[r2SCAN meta-GGA] α-quartz silica, substitutional carbon impurity at the silicon site paired with a substitutional magnesium impurity at the silicon site, lowest formation energy configuration for each q (remark: not checked against measurements): min eig(Pij), elastic dipole tensor, q = -2, EF − E_VBM = 0 (positive for expansion) = -4.9 eV, intermediate principal value of the elastic dipole tensor (positive = expansive) for charge state -2, Fermi level at the VBM = -3.0 eV, maximum principal elastic dipole, charge -2, EF − E_VBM = 0 (positive for expansion) = 4.0 eV
[HSE06 hybrid DFT] wurtzite AlN (P63mc), Cd on Al's site, charge +1, spin 1, about C1 symmetry, nucleus: Cd with 4 N at 2.08 to 2.23 Å, part of the defect, 2.2 Å from the atom with the most spin: atomic spin population (Voronoi partitioning) = 0.100 electrons, site-projected net spin of s character (PAW sphere) = -0.039 electrons, p-orbital spin population in the atom's PAW sphere = 0.069 electrons, Nd↑ − Nd↓ in the atom's PAW sphere = 0.094 electrons, Nf↑ − Nf↓ in the atom's PAW sphere = 0.007 electrons
[r2SCAN-D4//ωB97X-D3(BJ)] the gas-phase dissociative ionization e⁻ + GaMe3(py) → GaMe2(py) + CH3⁺ + 2 e⁻, py: pyridine (remark: not checked against measurements): thermodynamic threshold (T = 0 K) = 12.88 eV
[LAK on r2SCAN geometries] amorphous multicomponent oxide with In, Ga and Zn cations in a mole ratio of 1:4:1, O atom (bonded to 1 In and 2 Ga; 3.43 Å from the defect) at an O vacancy with one H 2.6 Å away (charge -1; as H on metal; the missing O was bonded to 1 In and 2 Ga; the metals nearest to the vacant site are Ga at 1.4 Å, In at 1.9 Å, Ga at 2.1 Å, Zn at 3.1 Å and Ga at 3.4 Å) (remark: such values missed their lab check; a learned potential made the glass; metals trap two of the electrons, and in HSE06 such forms are almost never as stable as charge +1): electric quadrupole coupling constant C_Q of the O-17 nucleus = 4.88 MHz